Simulation summary

When an In atom (bonded to 6 O; 3.34 Å from the defect) at interstitial H (charge -1; as a hydroxyl; nearest metals In at 2.5 Å, In at 2.6 Å, In at 2.8 Å, In at 3.0 Å and In at 3.3 Å) in amorphous In-Ga oxide (In:Ga = 3:1) is calculated with LAK on r2SCAN geometries (remark: such values missed their lab check, which had only other elements; a learned potential made the glass; it may ionize in a larger cell; metals trap two of the electrons, and in HSE06 such forms are almost never as stable as charge +1), the quadrupole coupling C_Q of ¹¹⁵In is 114 MHz.
When an In atom (bonded to 6 O at 2.11 to 2.39 Å) in a-In2O3 (quenched structure 5, no defects) is calculated with DFT-r2SCAN (remark: such values missed their lab check, which had only other elements; a learned potential made the glass), the quadrupole coupling C_Q of ¹¹⁵In is -112 MHz and the field-gradient asymmetry η is 0.45.